First-principles data

HSE06 (partly with r2SCAN force constants) + T-matrix and Boltzmann transport run on α-alumina (#167), arsenic substituting for oxygen (As_O), uncharged, spin moment 1 μ_B per defect, 1e20 defects per cm³ (remark: the same calculation in r2SCAN missed its lab check; leaves out scattering by the defect's spin or reorientation) finished: defect contribution to the mean phonon scattering rate at 2 THz = 3.2 ns⁻¹, defect contribution to the mean phonon scattering rate at 3 THz = 60 ns⁻¹, defect contribution to the mean phonon scattering rate at 4 THz = 160 ns⁻¹, defect contribution to the mean phonon scattering rate at 6 THz = 250 ns⁻¹, defect contribution to the mean phonon scattering rate at 8 THz = 200 ns⁻¹, defect contribution to the mean phonon scattering rate at 12 THz = 220 ns⁻¹
r2SCAN + T-matrix and Boltzmann transport run on beta-silicon nitride (#176), iron in an interstitial position (Feᵢ), neutral defect with 2 unpaired electrons, concentration 1 × 10²⁰ cm⁻³ (remark: this method missed its lab check; leaves out scattering by the defect's spin or reorientation; this method makes the pure crystal's conductivity far too high; rough, as an atom is too loosely held to be harmonic) finished: defect contribution to the mean phonon scattering rate at 2 THz = 180 ns⁻¹, defect contribution to the mean phonon scattering rate at 3 THz = 2.8 ns⁻¹, defect contribution to the mean phonon scattering rate at 4 THz = 4.2 ns⁻¹, defect contribution to the mean phonon scattering rate at 6 THz = 18 ns⁻¹, defect contribution to the mean phonon scattering rate at 8 THz = 110 ns⁻¹, defect contribution to the mean phonon scattering rate at 12 THz = 100 ns⁻¹
PBEsol (partly with r2SCAN force constants) + T-matrix and Boltzmann transport run on cubic diamond (carbon), iron in an interstitial position (Feᵢ), +2 charge state, 1 × 10²⁰ defects per cm³, excluding phonon scattering by free carriers (remark: the same calculation in r2SCAN missed its lab check on dopants that give free carriers; from a small supercell, whose images affect the defect strongly) finished: defect contribution to the mean phonon scattering rate at 4 THz = 12 ns⁻¹, defect contribution to the mean phonon scattering rate at 6 THz = 640 ns⁻¹, defect contribution to the mean phonon scattering rate at 8 THz = 220 ns⁻¹, defect contribution to the mean phonon scattering rate at 12 THz = 310 ns⁻¹, defect contribution to the mean phonon scattering rate at 16 THz = 220 ns⁻¹, defect contribution to the mean phonon scattering rate at 24 THz = 200 ns⁻¹
PBEsol (partly with r2SCAN force constants) + T-matrix and Boltzmann transport run on 3C-SiC (F-43m), S on C's site, charge +1, 1 unpaired electron, no free-carrier scattering, 1e20 defects/cm³ (remark: the same calculation in r2SCAN missed its lab check on dopants that give free carriers; the defect's scattering is probably a little low; leaves out scattering by the defect's spin or reorientation) finished: defect contribution to the mean phonon scattering rate at 2 THz = 0.094 ns⁻¹, defect contribution to the mean phonon scattering rate at 3 THz = 0.57 ns⁻¹, defect contribution to the mean phonon scattering rate at 4 THz = 2.5 ns⁻¹, defect contribution to the mean phonon scattering rate at 6 THz = 70 ns⁻¹, defect contribution to the mean phonon scattering rate at 8 THz = 130 ns⁻¹, defect contribution to the mean phonon scattering rate at 12 THz = 69 ns⁻¹